First-principles data

At the r2SCAN+U level, MnLa₂SrO₆ in Pnma, orthorhombic shows a density of 6.18 g/cm³ and an energy above competing phases of 57 meV/atom. According to r2SCAN, ZnRhTa in P-62m, hexagonal (no spin) has a density of 12.92 g/cm³, a cohesive energy of 5.36 eV/atom and a states at Fermi level of 0.823 per eV per atom. According to r2SCAN, Ag₃B₂ in P-3, trigonal has a density of 8.66 g/cm³, an energy above competing phases of 137 meV/atom, a cohesive energy of 4.06 eV/atom and a states at Fermi level of 0.20 per eV per atom. According to r2SCAN, AgBa₂C in C2, monoclinic has a density of 4.67 g/cm³, an energy above competing phases of 61 meV/atom, a cohesive energy of 3.77 eV/atom and a states at Fermi level of 0.77 per eV per atom. According to r2SCAN, Bi2UO6 in P21/c has a density of 9.27 g/cm³, an energy above competing phases of -42 meV/atom and a cohesive energy of 5.24 eV/atom. At the r2SCAN level, Ni₃MgCa₅NaO₁₂ in C2, monoclinic shows a density of 4.17 g/cm³, an energy above competing phases of 20 meV/atom and a cohesive energy of 5.05 eV/atom. At the r2SCAN+rVV10 level, InC in Pc, monoclinic shows a density of 6.02 g/cm³, an energy above competing phases of 15 meV/atom, a cohesive energy of 5.16 eV/atom and a states at Fermi level of 0.22 per eV per atom. According to r2SCAN+U, NiKCs₂F₆ in I4/mmm, tetragonal has a density of 4.46 g/cm³ and an energy above competing phases of -26 meV/atom. According to r2SCAN, Sr3Ru2O7 in Ccce has a density of 6.09 g/cm³, an energy above competing phases of -1 meV/atom, a cohesive energy of 5.39 eV/atom and a states at Fermi level of 0.24 per eV per atom. At the r2SCAN level, LaMoO3 in Pnma shows a density of 7.11 g/cm³, an energy above competing phases of 77 meV/atom and a cohesive energy of 6.43 eV/atom. At the r2SCAN+U level, GaV2O5 in P-1 shows a density of 5.09 g/cm³ and an energy above competing phases of 1 meV/atom. According to r2SCAN, CaPd₂O₆Se in Pnma, orthorhombic has a density of 4.92 g/cm³, an energy above competing phases of 226 meV/atom and a cohesive energy of 4.08 eV/atom.